Calculated properties

Calculations on tetragonal Cs2Rb2OIBr (space group I4mm) with PBEsol yield a shear modulus (Hill average) of 4.99 GPa, a Young's modulus (Hill average) of 13.07 GPa, a highest zone-centre vibration of the computed cell of 238.0 cm⁻¹, an energy of mixing from Cs2Rb2OBr2 and Cs2Rb2OI2 in the I4/mmm structure of 2.489 meV/atom, a Poisson's ratio (Hill average) of 0.310 and a longitudinal speed of sound in a polycrystal of 2.150 km/s.
Calculations on trigonal CsZnSbCl6 (space group P312) with PBEsol yield a shear modulus (Hill average) of 5.25 GPa, a Young's modulus (Hill average) of 14.25 GPa, an elastic constant C11 of 28.27 GPa, an elastic constant C12 of 17.56 GPa and an elastic constant C13 of 11.42 GPa.
With PET-MAD-S 1.6 (machine-learned potential), we obtain for Rb2Sc2F4Br3Cl (space group I4mm) a shear modulus (Hill average) of 22.50 GPa, a Young's modulus (Hill average) of 57.13 GPa, a highest zone-centre vibration of the computed cell of 554.2 cm⁻¹, an energy of mixing from RbScF2Cl2 and RbScF2Br2 in the P4/mmm structure of 1.839 meV/atom, a Poisson's ratio (Hill average) of 0.270 and a longitudinal speed of sound in a polycrystal of 4.570 km/s.
Calculations on tetragonal Cu2GaAlSe4 (space group I-42m) with PBEsol yield a shear modulus (Hill average) of 29.40 GPa, a Young's modulus (Hill average) of 77.70 GPa, an elastic constant C11 of 96.56 GPa, an elastic constant C12 of 61.27 GPa and an elastic constant C13 of 59.91 GPa.
Calculations on hexagonal LiLa2C3O9F (space group P-6m2) with PBEsol yield a shear modulus (Hill average) of 34.94 GPa, a Young's modulus (Hill average) of 93.67 GPa, an elastic constant C11 of 169.2 GPa, an elastic constant C12 of 91.70 GPa and an elastic constant C13 of 45.22 GPa.
With PBEsol, we obtain for rhombohedral YAgOTe (space group R-3m) a shear modulus (Hill average) of 36.39 GPa, a Young's modulus (Hill average) of 95.76 GPa, an elastic constant C11 of 116.0 GPa, an elastic constant C12 of 65.01 GPa, an elastic constant C13 of 69.80 GPa and an elastic constant C33 of 144.7 GPa.
Calculations on trigonal LaAu2AgGa2 (space group P-3m1) with MACE-MPA-0 (machine-learned potential) yield a shear modulus (Hill average) of 25.98 GPa, a Young's modulus (Hill average) of 70.32 GPa, an elastic constant C11 of 137.2 GPa, an elastic constant C12 of 74.01 GPa, an elastic constant C13 of 56.22 GPa and an elastic constant C33 of 94.14 GPa.
Calculations on trigonal ScInPbCl6 (space group P312) with PET-OMat-S (machine-learned potential) yield a shear modulus (Hill average) of 4.54 GPa, a Young's modulus (Hill average) of 12.32 GPa, an elastic constant C11 of 29.23 GPa, an elastic constant C12 of 19.94 GPa, an elastic constant C13 of 9.62 GPa and an elastic constant C33 of 12.27 GPa.
With MACE-MPA-0+D3(BJ) (machine-learned potential), we obtain for rhombohedral BiAsSe3 (space group R3m) a shear modulus (Hill average) of 18.93 GPa, a Young's modulus (Hill average) of 49.65 GPa, an elastic constant C11 of 82.66 GPa, an elastic constant C12 of 33.05 GPa, an elastic constant C13 of 32.08 GPa and an elastic constant C33 of 48.80 GPa.
With MACE-MPA-0 (machine-learned potential), we obtain for hexagonal TaNiCo (space group P6_3/mmc) a shear modulus (Hill average) of 69.58 GPa, a Young's modulus (Hill average) of 191.3 GPa, an elastic constant C11 of 365.2 GPa, an elastic constant C12 of 238.6 GPa, an elastic constant C13 of 158.1 GPa and an elastic constant C33 of 454.4 GPa.
With PBEsol, we obtain for hexagonal HfPtSi (space group P-62m) a shear modulus (Hill average) of 89.67 GPa, a Young's modulus (Hill average) of 234.7 GPa, an energy relative to the F-43m structure of -62.48 meV/atom, a Poisson's ratio (Hill average) of 0.309, a longitudinal speed of sound in a polycrystal of 4.806 km/s and a transverse speed of sound in a polycrystal of 2.527 km/s.
Calculations on monoclinic B4AsP3 (space group Cm) with PET-OMAD-S (machine-learned potential) yield a shear modulus (Hill average) of 126.3 GPa, a Young's modulus (Hill average) of 297.1 GPa, a highest zone-centre vibration of the computed cell of 768.7 cm⁻¹, an energy of mixing from BP and BAs in the P63mc structure of 13.15 meV/atom, a Poisson's ratio (Hill average) of 0.176 and a Vickers hardness (empirical estimate) of 19.07 GPa.
With GAM, we obtain for Ga3AlAs2Sb2 (space group R3m) a shear modulus (Hill average) of 31.49 GPa, a Young's modulus (Hill average) of 76.66 GPa, an elastic constant C11 of 89.64 GPa, an elastic constant C12 of 25.12 GPa, an elastic constant C13 of 19.32 GPa and an elastic constant C33 of 99.82 GPa.
With PBEsol, we obtain for monoclinic Na2In3Br2Cl3 (space group Cm) a shear modulus (Hill average) of 6.22 GPa, a Young's modulus (Hill average) of 16.84 GPa, a highest zone-centre vibration of the computed cell of 191.0 cm⁻¹, an energy of mixing from Na2In3Br5 and Na2In3Cl5 in the C2/m structure of 3.695 meV/atom, a Poisson's ratio (Hill average) of 0.353 and a longitudinal speed of sound in a polycrystal of 2.679 km/s.
With PET-OMAD-S (machine-learned potential), we obtain for arsenopyrite-type RuSbS a shear modulus (Hill average) of 90.90 GPa, a Young's modulus (Hill average) of 224.2 GPa, a Poisson's ratio (Hill average) of 0.233, a longitudinal speed of sound in a polycrystal of 5.782 km/s, a transverse speed of sound in a polycrystal of 3.411 km/s and an elastic Debye temperature of 428.9 K.
With SevenNet-0+D3(BJ) (machine-learned potential), we obtain for Ag2CaSnS4 (space group I-42m) (remark: doubtful: it relaxed to a cell whose proportions differ from the given one's by over 8%) a shear modulus (Hill average) of 6.08 GPa, a Young's modulus (Hill average) of 17.38 GPa, an elastic constant C11 of 77.23 GPa, an elastic constant C12 of 59.83 GPa, an elastic constant C13 of 44.58 GPa and an elastic constant C33 of 34.64 GPa.